Computed values

Crystal; Space group; Case; Method; Remark; Result
beta-Mn2V2O7; C2/m; neutral vacancy on the O sublattice (2-fold site), 33-atom cell; GGA-PBE; -; "total magnetic moment per cell 32 Bohr magnetons; maximum site-projected spin moment 3.766 Bohr magnetons"
Al1 Sb1; P3m1; neutral vacancy on the Sb sublattice, under -0.75% of biaxial strain in the (0001) plane, 36-atom cell; GGA-PBEsol; doubtful; "total magnetic moment per cell 0.247 Bohr magnetons; maximum site-projected spin moment 0.011 Bohr magnetons"
Ge1 O4 Si1; P21; -; HSEsol; -; theoretical minimum direct band gap 6.162 eV
6H-LiBa3Ru2O9; -; Pt on the Ru site, 1 in 4; r2SCAN meta-GGA; not the ground state; "total magnetic moment per cell 6 Bohr magnetons; maximum site-projected spin moment 1.186 Bohr magnetons"